Calculated properties

Crystal & Space group & System & Theory & Remark & Total magnetic moment per atom [Bohr magnetons per atom] \\
\hline
Sc2Mn4SiGeC2 & Amm2 & +4.5% shear strain between [100] and [001] & r2SCAN+rVV10 & - & 0.69 \\
Pd$_4$Ni$_2$Co$_6$Fe$_3$ & P1 & - & HSE & - & 1.64 \\
Au$_5$Cr$_3$ & Cmmm & biaxial ε$_∥$ = +3%, (001) plane & r²SCAN & not the ground state & 1.61 \\
CrMn$_2$ZnO$_6$ & R3 & - & HSE & - & 0.40 \\